Computed values

Formula; Space group; Method; Remark; Result
Sc3PdGa3Ge2; P-62m, No. 189; r²SCAN; -; "electrons per atom (filled shells, Sc 3d) 1.9; band centre from the Fermi level (filled shells, Sc 3d) -2.36 eV; electrons per atom (filled shells, Pd 4d) 9.2; band centre from the Fermi level (filled shells, Pd 4d) -4.37 eV; electrons per atom (filled shells, Ga 4s) 1.1; band centre from the Fermi level (filled shells, Ga 4s) -7.48 eV"
LaNiAuSi2; I-4m2, No. 119; r²SCAN; -; "wavelength (dip in reflectance) 610 nm; reflectance (dip in reflectance) 43 %"
YRh5As2; Immm; r²SCAN; -; formation energy -0.67 eV per atom
Ca8AuZn2; Cm; r²SCAN; -; volume 33.9 Å³ per atom
BaSi6; Im-3m, No. 229; r²SCAN; -; "mean Bader basin volume (Ba) 28.2 Å³; mean Bader basin volume (Si) 20.9 Å³"
Na2NiPuO6; P21/c, No. 14; HSE06; -; "sizes of the largest moments within atomic spheres (Pu) 1.36 μB; sizes of the largest moments within atomic spheres (Ni) 0.94 μB; sizes of the largest moments within atomic spheres (O) 0.12 μB"
Sr3Ga3Al; C2/m, No. 12; r²SCAN; -; "mean Bader charge (Sr) 1.28 e; mean Bader charge (Ga) -1.33 e; mean Bader charge (Al) 0.13 e"
VW5Mo4; P4/mmm; r²SCAN; -; "shear modulus 134 GPa; Young's modulus 349 GPa; Poisson ratio 0.30; density 14.5 g/cm³; hydrostatic bulk modulus 290 GPa; universal anisotropy index 0.18"
Ca2PbFeCl8; P2/m; HSE06; -; "theoretical least direct gap 3.90 eV; theoretical band gap with spin-orbit coupling 3.87 eV"
Sc2RhGe2; P4/mbm, No. 127; r²SCAN; metallic, and in good metals electrons carry most of the heat; "bulk over shear modulus 2.17; longitudinal sound speed 5.65 km/s; transverse sound speed 3.02 km/s; mean sound speed 3.37 km/s; Debye temperature 388 K; minimum lattice thermal conductivity 0.97 W/(m K)"
CuHgSI; Pna21, No. 33; HSE06; -; theoretical band gap 1.80 eV
ZrPtZn2; F-43m, No. 216; r²SCAN; -; "plasma frequency 2.91 eV; rms Fermi velocity 3.50 ×10⁵ m/s; resistivity times mean free path 23.9 ×10⁻¹⁶ Ω m²"
Ca2In5Sn; Pbam, No. 55; r²SCAN; -; "mean Bader charge (Ca) 1.30 e; mean Bader charge (In) -0.38 e; mean Bader charge (Sn) -0.73 e"
BaPd(SeO3)2; C2/c, No. 15; r2SCAN + SOC; -; "valence spin splitting 0.00 meV; valence spin splitting coefficient α 0.00 eV Å; conduction spin splitting 0.00 meV; conduction spin splitting coefficient α 0.00 eV Å"
K4Ag2AsP; Amm2, No. 38; r2SCAN+rVV10 shifted to the HSE06 gap; -; "theoretical onset above band gap 0.39 eV; onset of direct absorption at 10 per μm 2.43 eV; direct absorption at 589 nm 0.41 per μm; efficiency of an ideal solar cell 0.5 μm thick by direct absorption 16.5 %"
Mg5Rh2AgBi2; P4/mbm; r²SCAN; -; "plasma frequency 4.38 eV; rms Fermi velocity 6.38 ×10⁵ m/s; resistivity times mean free path 18.1 ×10⁻¹⁶ Ω m²; lowest plasma frequency 3.86 eV; highest plasma frequency 5.28 eV; resistivity times mean free path along best axis 14.0 ×10⁻¹⁶ Ω m²"
Y6C2O3N; C2/m, No. 12; r²SCAN; -; "shear modulus 106 GPa; Young's modulus 256 GPa; Poisson ratio 0.21; density 5.75 g/cm³; hydrostatic bulk modulus 148 GPa; universal anisotropy index 0.01"
CoRh9Ir2; P4/mmm, No. 123; r²SCAN; -; "plasma frequency 5.53 eV; rms Fermi velocity 4.05 ×10⁵ m/s; resistivity times mean free path 7.17 ×10⁻¹⁶ Ω m²; lowest plasma frequency 3.68 eV; highest plasma frequency 6.25 eV; resistivity times mean free path along best axis 5.80 ×10⁻¹⁶ Ω m²"
ZnCo(PO4)(OH); P-1, No. 2; HSE06; -; theoretical band gap 4.43 eV
CsLaGe2O6; C2/c, No. 15; r²SCAN; -; "field gradient Vzz (Cs) 5.93 ×10²¹ V/m²; field gradient's asymmetry (Cs) 0.48; quadrupole coupling size (Cs) 0.492 MHz; highest NQR line (Cs) 0.103 MHz; field gradient Vzz (La) 22.2 ×10²¹ V/m²; field gradient's asymmetry (La) 0.11"
BaCrF4; C2/m, No. 12; r2SCAN+U; -; "effective density of valence states at 300 K 4.1e+20 per cm³; distance to the next valence band of its spin 0.06 eV"
LaVSe3; Pnma, No. 62; r²SCAN; -; "mean Bader charge (La) 1.84 e; mean Bader charge (V) 1.37 e; mean Bader charge (Se) -1.07 e"
La4Bi2N; I4/mmm, No. 139; r2SCAN+rVV10; -; "mean Bader charge (La) 1.34 e; mean Bader charge (Bi) -1.78 e; mean Bader charge (N) -1.82 e"
Sr3Pd4Si2; C2/m, No. 12; r²SCAN; -; resistivity times mean free path along worst axis 102 ×10⁻¹⁶ Ω m²
ZrV4Mo5; P4/mmm; r²SCAN; -; volume 15.1 Å³ per atom
LuPu2O4; Fd-3m, No. 227; r2SCAN+U; -; "sizes of spin moments (with spin-orbit coupling, Pu) 4.51 μB; net spin moment (with spin-orbit coupling) 10.71 μB per formula unit"
ScNiPdIn; F-43m, No. 216; r²SCAN; -; volume 16.3 Å³ per atom
MgIn3; Pm-3m, No. 221; r²SCAN; -; "colour CIELAB (L*) 96; colour CIELAB (a*) 0.00; colour CIELAB (b*) 0.00; colour CIELAB (C*) 0.00"
Y3Ir7Zn2; R-3m; r²SCAN; -; resistivity times mean free path along worst axis 38.7 ×10⁻¹⁶ Ω m²
Fe3GaAs; P-6m2; HSE06; -; theoretical band gap 0.00 eV
CdMn(CO3)2; R-3, No. 148; r2SCAN+U; -; bulk modulus 109 GPa
VSi2O6; C2/c, No. 15; r2SCAN+U; -; electron effective mass 7.10 electron masses